According to r2SCAN+rVV10, In/Lu co-substituted wurtzite AlN with cation-site fractions of 4.17% In and 4.17% Lu (zero stress, single Al44In2Lu2N48 SQS, lowest-energy unconstrained switching path found, 48 f.u. reversed) (remark: not checked against measurements) has a switching barrier of 85.1 meV per formula unit.